tetragonal Fe$_4$Co$_5$ (space group I4/mmm)
functional: PBEsol+DMFT
computed energy band gap: 0.00 eV

GaAl3As2Sb2 (space group P3m1)
functional: DFT-PBEsol
computed energy band gap: 0.00 eV